pristine β-Si$_{3}$N$_{4}$(0001), band of the antisymmetric C-H stretch of CH3 bonded to N (the 2nd highest in wavenumber of 3 such; one mode per cell) at the reacting site after the step SiMe3(NMe2) → SiMe3* + NMe2*, 1.5 nm² cell by DFT (PBEsol) (remark: such values missed their lab check in r2SCAN+rVV10; the product may have lower forms) -> vibrational frequency in the harmonic approximation 2988 1/cm
alpha-cristobalite SiO$_{2}$ (101) surface carrying 4.9 × 10¹⁴ single silanols/cm², band of the bend of OH bonded to Si (mixed with the Si-O stretch of OH bonded to Si; the 3rd highest in wavenumber of 4 such; one mode per cell) at the reacting site after the step O-H* + Si(nPr)(OMe)3 → O-Si(nPr)(OMe)2* + MeOH, 1.6 nm² cell by r2SCAN+rVV10 (remark: such values missed their lab check in r2SCAN+rVV10; the product may have lower forms) -> vibrational frequency in the harmonic approximation 933 1/cm
4H-SiC, Mg–Ti defect pair ($\mathrm{Mg_{Si}}$–$\mathrm{Ti_{Si}}$), 4H polytype, charge -1, C1 symmetry, local vibrational mode: the highest of 4, mostly of atoms other than the defect's Mg, in a phonon gap by DFT (r2SCAN) (remark: its lab check passed, but had no case like this) -> vibrational frequency in the harmonic approximation 705 1/cm
hydroxylated α-Al$_{2}$O$_{3}$(0001) (15.3 bridging OH/nm²), band of the symmetric Si-O stretch of O bonded to C and Si (mixed with the skeletal bend at Si bonded to C and three O; the higher in wavenumber of 2 such; one mode per cell) at the reacting site after the step O-H* + SiPh(OMe)3 → O-SiPh(OMe)2* + MeOH, 1.4 nm² cell by rev-vdW-DF2 (remark: such values missed their lab check in r2SCAN+rVV10; the product may have lower forms) -> vibrational frequency in the harmonic approximation 718 1/cm
H-saturated Si(100)-2×1 (two H per dimer, one on each Si), band of the skeletal bend at C bonded to three C and Hf (mixed with the motion of the slab's own bonds; the lower in wavenumber of 2 such; 2 modes per cell) at the reacting site after the step Si-H* + Hf(MeCp)2Me(OMe) → Si-Hf(MeCp)2(OMe)* + CH4, 1.2 nm² cell by rev-vdW-DF2 (remark: the product may have lower forms; less sure, as it couples to atoms that were held) -> intensity-weighted harmonic frequency ΣI_iω_i/ΣI_i 326 1/cm
amorphous InGaZnO$_{4}$ with 6.9 OH/nm², band of the symmetric C-H stretch of CH3 bonded to Sn (3 modes per cell) at the reacting site before the step O-SnMe3* + H2O → O-SnMe2(OH)* + CH4 (earlier: SnMe4 binds at O-H and loses Me as CH4), 1.2 nm² cell by rev-vdW-DF2 (remark: such values missed their lab check in r2SCAN+rVV10; one small patch, and a learned potential made the glass) -> intensity-weighted harmonic frequency ΣI_iω_i/ΣI_i 2946 1/cm
amorphous HfO2 with 6.7 OH per nm², band of the antisymmetric deformation of CH3 bonded to Si (6 modes per cell) at the reacting site after the step O-H* + SiMe3(NMe2) → O-SiMe3* + HNMe2, 1.2 nm² cell by r2SCAN+rVV10 (remark: such values missed their lab check in r2SCAN+rVV10; one small patch, and a learned potential made the glass; the product may have lower forms) -> intensity-weighted harmonic frequency ΣI_iω_i/ΣI_i 1452 1/cm, harmonic frequency with H replaced by D 1048 1/cm
bare Mo(110), band of the symmetric Mo-C stretch of CH3 bonded to three Mo (one mode per cell) at the reacting site after the step InMe3 → InMe2* + Me*, 1.1 nm² cell by r2SCAN+rVV10 (remark: such values missed their lab check in r2SCAN+rVV10; the product may have lower forms) -> vibrational frequency in the harmonic approximation 410 1/cm, harmonic frequency with H replaced by D 391 1/cm
otherwise H-passivated Ge(001)-(2×1) surface, band of the symmetric B-H stretch of BH2 bonded to two Ge (one mode per cell) at the reacting site after the step B2H6(g) → BH3* + BH3(g) (at the two atoms of one dimer (bare Ge and bare Ge)), 2.6 nm² cell by DFT (PBEsol) (remark: the product may have lower forms) -> vibrational frequency in the harmonic approximation 2463 1/cm
pristine Ru(0001), band of the umbrella of CH3 bonded to C (2 modes per cell) at the reacting site after the step AlMe2(OiPr) → AlMe(OiPr)* + Me*, 1.0 nm² cell by rev-vdW-DF2 (remark: such values missed their lab check in r2SCAN+rVV10; the product may have lower forms) -> intensity-weighted harmonic frequency ΣI_iω_i/ΣI_i 1353 1/cm
bare Ir(111), band of the skeletal bend at N bonded to two C and two Ir (mixed with the antisymmetric Ir-N stretch of N bonded to two C and two Ir; skeletal bend at Ir bonded to 9 Ir and N; the lower in wavenumber of 2 such; one mode per cell) at the reacting site after the step SiMe3* → SiMe2* + Me* (earlier: SiMe3(NMe2) dissociates at its bond to NMe2), 1.0 nm² cell by rev-vdW-DF2 (remark: such values missed their lab check in r2SCAN+rVV10; the product may have lower forms) -> vibrational frequency in the harmonic approximation 420 1/cm
AlN, vacancy–H defect pair ($\mathrm{V_{N}}$–$\mathrm{H_{i}}$), charge -2, Cs symmetry, local vibrational mode: the 3rd highest of 3 by DFT (r2SCAN) -> vibrational frequency in the harmonic approximation 1173 1/cm
hydroxylated m-ZrO$_{2}$(001) with 7.5 bridging OH/nm², band of the Hf-Cl stretch of Cl bonded to Hf (2 modes per cell) at the reacting site after the step O-H* + HfCl4 → O-HfCl3* + HCl, 1.1 nm² cell by rev-vdW-DF2 (remark: such values missed their lab check in r2SCAN+rVV10; the product may have lower forms; less sure, as it couples to atoms that were held) -> intensity-weighted harmonic frequency ΣI_iω_i/ΣI_i 316 1/cm